Simulation summary

| Crystal | Space group | System | Theory | Remark | Result |
|---|---|---|---|---|---|
| HfAg₄Zn₅ | P4/mmm | - | r2SCAN+D3(BJ)-ATM | - | calculated band gap 0.0 eV |
| MgCd₂SnO₄ | Amm2 | point defect Mg_Cd⁰, 32-atom simulation cell, with respect to the elemental phases | r2SCAN+D3(BJ) | doubtful: a label or description may not fit the structure that was computed | energy of formation -3.0 eV |
| Hf₆ZnSn₂ | - | (101̄0)-cut slab, thickness: approx. 13 Å, indexing: ordered cell | DFT-LDA | doubtful: the average over energy may be far from the value at the Fermi level itself, and can even change the other way | density of states within about 0.2 eV of the Fermi energy 1.068 states/eV per atom |
| Ta3W | R-3m | neutral W-on-Ta antisite, 32-atom cell, W-rich | HSE | doubtful: it includes the strain energy of another functional's geometry | energy of formation -0.2 eV |
| Y₂C₂Se | P1̄ | point defect O_C (site 2 of 2), 1/12 substitution | GGA-PBEsol | - | ΔE_sub -3.0 eV |
| K₅CuBi₂ | R3̄m | - | PBEsol+D3(BJ) | - | calculated band gap 0.5 eV |
| Cr₈Ru | I4/mmm | (110) face, 18.1 Å thick | GGA-PBEsol | - | mean nearest-neighbour distance 2.404 Å; geometric slab thickness excluding atomic radii 16.16 Å; shortest interatomic contact 2.332 Å |
| TaV2N | C2/m | (001) surface, 8.4 Å film | HLE17 | doubtful | density of states within about 0.2 eV of the Fermi energy 0.715 states/eV per atom; electron spin polarization in an energy window around EF 48.64 %; maximum local spin moment 2.718 Bohr magnetons |
| GeSeTe | C2/m | two-dimensional crystal, 2 layers thick | vdW-DF3-opt2 | - | density of states within about 0.2 eV of the Fermi energy 0.450 states/eV per atom |
| Si₄CGe₃ | P4̄m2 | - | GFN1-xTB (tight binding) | - | density of states within about 0.4 eV of the Fermi energy 0.081 states/eV per atom |
| scheelite-type hafnium germanate | - | (101) face, 13.2 Å thick | HSE | - | E_vac − E_VBM 7.3 eV |
| Ti₂TaMo₃ | P4mm | - | r2SCAN+SOC | doubtful: it includes the strain energy of another functional's geometry | formation energy -0.1 eV per atom |
| MgPt₇ | Fm3̄m | point defect Ag_Pt (next to 12 Pt), 1/28 substitution | MACE-MPA-0 (machine-learned potential) | - | ΔE_sub 0.6 eV |
| SbAsN₂O₂ | P1 | - | MACE-MPA-0 (machine-learned potential) | - | Hill shear modulus 10.14 GPa; Young's modulus (Voigt–Reuss–Hill average) 25.32 GPa; mixing energy relative to SbNO and AsNO in the Cc structure -3.127 meV atom⁻¹; Voigt-Reuss-Hill Poisson ratio ν_VRH 0.248; polycrystalline longitudinal sound velocity 2.894 km s⁻¹; shear sound speed (polycrystalline) 1.675 km s⁻¹ |
| YTaAl | P4/nmm | neutral Ta-on-Al antisite, 24-atom cell | HSE | - | density of states within about 0.4 eV of the Fermi energy 0.667 states/eV per atom |
| Fe₂Co₃Pt₄ | C2/m | (001) face, 15.0 Å thick | DFT-LDA | - | density of states within about 0.2 eV of the Fermi energy 1.120 states/eV per atom; electron spin polarization in an energy window around EF -56.52 %; maximum local spin moment 2.816 Bohr magnetons |